We ran SevenNet-0 (machine-learned potential) on Sc6Ru5Ge (Immm) and found that its lowest optical phonon at the zone centre (negative if imaginary) is 60.76 cm⁻¹.
We ran PBEsol on triclinic F3 Ga1 Rb1 (P-1, No. 2) and found that its lowest optical phonon at the zone centre (negative if imaginary) is 46.03 cm⁻¹.
We ran r²SCAN on monoclinic Bi3 Sb1 Te2 (C2/c, No. 15) (remark: doubtful: it relaxed to a cell whose proportions differ from the given one's by over 8%) and found that its lowest optical phonon at the zone centre (negative if imaginary) is 29.42 cm⁻¹.
We ran SevenNet-0 (machine-learned potential) on rhombohedral C1 N3 Nb2 Zr2 (R3m, No. 160) and found that its lowest optical phonon at the zone centre (negative if imaginary) is 91.16 cm⁻¹.
We ran MACE-MPA-0 (machine-learned potential) on trigonal Cu1 Pt2 Si2 Sr1 (P-3m1, No. 164) and found that its lowest optical phonon at the zone centre (negative if imaginary) is 59.53 cm⁻¹.
When Ta5Nb2Ni6 (R-3m) is calculated with PBEsol, the lowest optical phonon at the zone centre (negative if imaginary) is 81.66 cm⁻¹.
When tetragonal Au4 Cu5 Ni1 (P4/mmm, No. 123) is calculated with EAM (force field), the lowest optical phonon at the zone centre (negative if imaginary) is 36.96 cm⁻¹.
When monoclinic In2 Se6 Ti3 (C2/m, No. 12) is calculated with MACE-MPA-0 (machine-learned potential), the lowest optical phonon at the zone centre (negative if imaginary) is 36.46 cm⁻¹.
We ran PBEsol on tetragonal Ag1 Y4 (I4/mmm, No. 139) and found that its lowest optical phonon at the zone centre (negative if imaginary) is 70.19 cm⁻¹.
We ran PET-OMat-S (machine-learned potential) on monoclinic Ba3 Pd2 Zn4 (C2/m, No. 12) and found that its lowest optical phonon at the zone centre (negative if imaginary) is 40.59 cm⁻¹.
When MoCoNi2Si5 (I-4m2) is calculated with PET-OMat-S (machine-learned potential), the lowest optical phonon at the zone centre (negative if imaginary) is 111.7 cm⁻¹.
We ran PBEsol on tetragonal Hf1 Pt2 Si2 (I4/mmm, No. 139) and found that its lowest optical phonon at the zone centre (negative if imaginary) is -69.35 cm⁻¹.
We ran PBEsol on half-Heusler TiIrAs (F-43m, No. 216) and found that its lowest optical phonon at the zone centre (negative if imaginary) is 205.1 cm⁻¹ and its birefringence (extraordinary less ordinary index) is 0.000.
When HfNbMn2 (Fm-3m) is calculated with SevenNet-0 (machine-learned potential), the lowest optical phonon at the zone centre (negative if imaginary) is 142.2 cm⁻¹.
We ran SevenNet-0 (machine-learned potential) on orthorhombic Al1 Au4 Pd1 (Amm2, No. 38) (remark: doubtful: it relaxed to a cell whose proportions differ from the given one's by over 8%) and found that its lowest optical phonon at the zone centre (negative if imaginary) is 43.91 cm⁻¹.
We ran PBEsol on MgZrPdCu (F-43m) and found that its lowest optical phonon at the zone centre (negative if imaginary) is 92.18 cm⁻¹.
When orthorhombic Cr1 Ir5 (Amm2, No. 38) is calculated with PBEsol, the lowest optical phonon at the zone centre (negative if imaginary) is 78.13 cm⁻¹.
We ran PBEsol on tetragonal Ni2 Pt1 Ti2 (P4/mbm, No. 127) and found that its lowest optical phonon at the zone centre (negative if imaginary) is 74.77 cm⁻¹.
We ran r²SCAN on tetragonal Ag1 Co1 Hf4 (P4/mmm, No. 123) (remark: doubtful) and found that its lowest optical phonon at the zone centre (negative if imaginary) is 56.96 cm⁻¹.
We ran SevenNet-0 (machine-learned potential) on cubic Cs2 F6 Hg1 (Fm-3m, No. 225) and found that its lowest optical phonon at the zone centre (negative if imaginary) is -36.37 cm⁻¹.
We ran EAM (force field) on tetragonal Ti1 W8 (I4/mmm, No. 139) and found that its lowest optical phonon at the zone centre (negative if imaginary) is 109.0 cm⁻¹.
We ran MACE-MPA-0 (machine-learned potential) on IrRh2NiAl4 (R-3m) and found that its lowest optical phonon at the zone centre (negative if imaginary) is 111.3 cm⁻¹.
When rhombohedral Mo2 Ta2 W3 (R-3m, No. 166) is calculated with PET-OMat-S (machine-learned potential), the lowest optical phonon at the zone centre (negative if imaginary) is 132.0 cm⁻¹.
We ran SevenNet-l3i5 (machine-learned potential) on rhombohedral Mo3 Ti4 (R-3m, No. 166) and found that its lowest optical phonon at the zone centre (negative if imaginary) is 106.8 cm⁻¹.
When HfTa2NbN4 (P3m1) is calculated with PBEsol, the lowest optical phonon at the zone centre (negative if imaginary) is 85.78 cm⁻¹.
When tetragonal Ag4 La5 Sn1 (P4/mmm, No. 123) is calculated with PET-OMat-S (machine-learned potential), the lowest optical phonon at the zone centre (negative if imaginary) is 27.11 cm⁻¹.
When monoclinic S2 Se1 Sn6 Te3 (C2/m, No. 12) is calculated with SevenNet-0 (machine-learned potential), the lowest optical phonon at the zone centre (negative if imaginary) is -69.12 cm⁻¹.
We ran PBEsol on monoclinic Ag2 Cu3 F8 (C2/m, No. 12) and found that its lowest optical phonon at the zone centre (negative if imaginary) is 39.95 cm⁻¹.
When trigonal H6 K2 Ni1 Pd1 (P-3m1, No. 164) is calculated with PBEsol, the lowest optical phonon at the zone centre (negative if imaginary) is 60.85 cm⁻¹.
We ran PBEsol on hexagonal In1 Pd2 Sr1 (P6₃/mmc, No. 194) and found that its lowest optical phonon at the zone centre (negative if imaginary) is 38.57 cm⁻¹.
When tetragonal Ni8 Pt1 (I4/mmm, No. 139) is calculated with PBEsol, the lowest optical phonon at the zone centre (negative if imaginary) is 141.0 cm⁻¹.
We ran MACE-MPA-0 (machine-learned potential) on Ti2Ta2NbRu5 (P4/mmm) and found that its lowest optical phonon at the zone centre (negative if imaginary) is 33.00 cm⁻¹.